Computed values

formula, space group, case, method, remark, result
the reaction CHCHCCCH* → CHCHC* + CHC* on Co/Si-terminated CoSi(100), -, -, harmonic transition-state theory on RPBE//rev-vdW-DF2, -, "log10 of the forward rate constant in s⁻¹ (200 °C) 1.1; log10 of the forward rate constant in s⁻¹ (300 °C) 3.3; log10 of the forward rate constant in s⁻¹ (400 °C) 4.8; log10 of the backward rate constant in s⁻¹ (300 °C, per site at unit coverages) 7.4"
amorphous SiO2 with 4.1 OH per nm², -, "intact adsorbed SiH(NMe2)3, coverage 0.69 per nm²", r2SCAN on r2SCAN+rVV10 geometries, "one small patch, and a learned potential made the glass; the surface is metastable, as it has a lower form", shift of the vacuum level by the adsorbate (relative to the adsorbate-free surface) -0.63 eV
"amorphous multicomponent oxide with In, Ga and Zn cations in a mole ratio of 1:3:2", -, "Zn atom (bonded to 5 O at 1.93 to 2.16 Å), quenched sample no. 2, free of defects", LAK on r2SCAN geometries, such values missed their lab check; a learned potential made the glass, quadrupole coupling C_Q of ⁶⁷Zn 8.7 MHz
elementary step SiH3N(CH3)2* → SiH2N(CH3)2* + H* on Si-terminated MoSi2(10-11) (hexagonal phase), -, -, harmonic transition-state theory on RPBE//rev-vdW-DF2, -, log10 of the reaction probability per collision from the gas (300 °C) -15.0
an isolated pair of neutral Li and Ga atoms, -, "lowest electronic state found, head-on collision, by centre-of-mass energy", scalar-relativistic Hartree-Fock, not checked against measurements, distance of closest approach (at 1000 eV) 0.2686 Å; distance of closest approach (at 3000 eV) 0.1596 Å
one Re atom on free-standing graphene with a trivacancy, -, -, rev-vdW-DF2 on r2SCAN+rVV10 geometries, the same calculation in r2SCAN+rVV10 missed its lab check; a second code binds it more weakly, "binding energy (at its deepest site, against the free atom, positive if bound) 9.29 eV; energy relative to the free atom (at the transition state for passing through) -8.93 eV"
reaction CH3C(O)CHCHCHCHCH* + O* → CH2C(O)CHCHCHCHCH* + OH* on the Mo(110) surface, -, -, r2SCAN+rVV10//rev-vdW-DF2, "the same calculation in rev-vdW-DF2 missed its lab check; the barrier may be too low, as DFT didn't follow the whole path", activation barrier from the separately adsorbed reactants 1.40 eV
diamond cubic Si, -, "C on a lattice site adjacent to In on a lattice site, lowest formation energy configuration for each q", r2SCAN, -, lowest principal value of the elastic dipole (positive if it expands the crystal) (charge 0) -13.0 eV; middle principal value of the elastic dipole (positive if it expands the crystal) (charge 0) -6.1 eV; highest principal value of the elastic dipole (positive if it expands the crystal) (charge 0) -2.8 eV
"O-deficient, Mg-doped monoclinic Hf0.5Zr0.5O2 (P21/c), 3.12% of cation sites holding Mg and 1.56% of O sites empty for charge neutrality", -, "in-plane lattice fixed to the polar phase's (111) plane at +1% biaxial strain, most stable orientation of this phase, one Zr16Hf15MgO63 special quasirandom structure", r2SCAN, not checked against measurements, shortest edge of the pseudocubic cell 4.951 Å; middle edge of the pseudocubic cell 5.103 Å; longest edge of the pseudocubic cell 5.306 Å
amorphous InGaZnO4 of low density (5.53 g/cm³), -, "In atom (bonded to 6 O at 2.11 to 2.32 Å), defect-free, quenched sample 1", LAK on r2SCAN geometries, "such values missed their lab check, which had only other elements; a learned potential made the glass", quadrupole coupling C_Q of ¹¹⁵In -156 MHz
reaction Ni(Cp)* → Ni* + (Cp)* on Al/Ni-terminated NiAl(110) precovered with 2.4 Ni(Cp) per nm², -, simulation cell of 1.64 nm² in the surface plane, RPBE//rev-vdW-DF2, this method puts whole depositions too far uphill, reaction energy (each species adsorbed separately) 1.07 eV
tetragonal (P42/nmc) Hf0.5Zr0.5O2 with V on 12.5% of the cation sites and N on 6.25% of the anion sites, -, "stress-free, one quasi-random Hf14Zr14V4O60N4 cell", LDA, "not checked against measurements; the tetragonal cell is distorted, and is tetragonal only on average", shortest edge of the pseudocubic cell 4.998 Å; middle edge of the pseudocubic cell 5.007 Å; longest edge of the pseudocubic cell 5.149 Å
gas-phase dissociative ionization e⁻ + AlCl(NEt2) → AlCl + NEt2⁺ (rearranged) + 2 e⁻, -, -, r2SCAN-D4//ωB97X-D3(BJ), not checked against measurements, thermochemical threshold energy at 0 K 7.24 eV
4H-CSi, P63mc, "Mg at the Si position, 4H polytype, charge +1, spin 3/2, on the quasi-cubic site of Si, about C3v symmetry, nucleus: Si with 4 C at 1.86 to 1.88 Å, 1.86 Å from the atom with the most spin, mean of 6 alike", PBEsol on HSE06 geometries, the isotropic part lacks core polarization, isotropic ²⁹Si hyperfine coupling a 5.96 MHz; axial ²⁹Si hyperfine coupling b (A∥ = a + 2b) -0.36 MHz
the gas-phase dissociation HfCl2(OiPr)⁺ → HfCl(OiPr) + Cl⁺, -, -, ωB97M-V//ωB97X-D3(BJ), not checked against measurements; the spin-orbit correction may lower a closed shell slightly too much, dissociation energy at 0 K 11.05 eV
an extra Rh atom in fluorosilicate glass (SiOF) with 7% F, -, mean over cells' lowest sites, r2SCAN+rVV10 on r2SCAN geometries, not checked against measurements; the glass is a bond-switching model, transition level above valence band (+2/+1) 0.63 eV; transition level above valence band (+1/0) 3.75 eV; transition level above valence band (0/-1) 4.69 eV
substitutional Cu at the Si site 5.0 Å below the Ni/Si-terminated NiSi(010) surface, -, indexed with b < a < c, r2SCAN+rVV10 on rescaled rev-vdW-DF2 geometries, the same calculation in rev-vdW-DF2 missed its lab check on pure metals, "substitution energy (Cu taken from solid Cu, Si returned to solid Si) 1.31 eV"
gas-phase reaction AsCl3 + NH3 → AsCl2(NH2) + HCl, -, -, CCSD(T)//PBE0-D3(BJ), not checked against measurements; the barrier from the reactants' complex may be much higher, "activation enthalpy at 298 K (one step, from separated reactants) 33.5 kJ/mol"
a-Al2O3 with a surface OH coverage of 7.2 per nm², -, "reaction O-H* + Mo(NtBu)2(NMe2)2 → O-Mo(NtBu)2(NMe2)* + HNMe2 (Mo(NtBu)2(NMe2)2 = bis(tert-butylimido)bis(dimethylamido)molybdenum) at a full inhibitor layer of bis(dimethylamino)dimethylsilane (bound by SiMe2(NMe2)2 + H* → SiC4H12N* + C2H7N; 1.8 per nm²), 10 Pa gas pressure, 1.11 nm² cell", transition-state theory on HSE06-D3(BJ)//r2SCAN+rVV10, not checked against measurements; an unconfirmed saddle; crowded by its periodic images; one patch of a glass that a learned potential made; the separated products may be too high; the slab has a lower form; with estimated vibrations, "log10 of the net rate per site in s⁻¹, ignoring competing reactions (150 °C) -12.8; log10 of the net rate per site in s⁻¹, ignoring competing reactions (250 °C) -11.6; log10 of the net rate per site in s⁻¹, ignoring competing reactions (350 °C) -10.7"
perovskite SrTiO3 with 2 Ba for Sr in 8 formula units, -, "one quasi-random cell, stress-free, space group Cm", r2SCAN+rVV10, not checked against measurements, share of O in the valence band edge 0.99; share of Ti in the conduction band edge 0.93
"amorphous multicomponent oxide with In, Ga and Zn cations in a mole ratio of 2:1:1", -, "Ga atom (bonded to 4 O; 2.70 Å from the defect) at an O vacancy (charge +2; the missing O was bonded to 1 In and 2 Ga; nearest metals In at 2.0 Å, Ga at 2.6 Å, Ga at 2.7 Å, Zn at 3.1 Å and Zn at 3.3 Å)", r2SCAN, "not checked against measurements; a learned potential made the glass; without the cell's charged background, about 0.2 eV higher per unit of positive charge; with the core hole its sign may differ", initial-state Ga 1s binding-energy shift (relative to its element's mean in the defect-free film) 0.07 eV; initial-state Ga 1s binding-energy shift (relative to the same atom without the defect) 0.22 eV
monoclinic ZrO2(001) on amorphous SiO2, -, model's 6 O atoms bonded to two Zr in the monoclinic ZrO2 in a stack, PBEsol on HSE06 geometries, atoms' shifts narrowly missed their lab check; one small model of the interface, mean initial-state O 1s binding-energy shift (relative to the mean line inside the monoclinic ZrO2) -0.57 eV; lowest initial-state O 1s binding-energy shift (relative to the mean line inside the monoclinic ZrO2) -0.72 eV; highest initial-state O 1s binding-energy shift (relative to the mean line inside the monoclinic ZrO2) -0.46 eV
an N vacancy near the interface of SiO2 on Si3N4, -, "0.3 Å into the amorphous Si3N4 from interface 2, at a site bonded to 3 Si", HSE06, one site in one model; this method missed its lab check, effective correlation energy U (charge 0) -1.26 eV
beta-Ga2O3, -, "O self-interstitial adjacent to an O self-interstitial, charge +1, spin 1/2, about C1 symmetry, nucleus: Ga with 4 O at 1.79 to 2.03 Å, 2.41 Å from the atom with the most spin", PBEsol on HSE06 geometries, this charge is never the stable one, quadrupole coupling eQVzz/h of ⁶⁹Ga 67.5 MHz; net spin on the atom (in its Voronoi cell) -0.001 electrons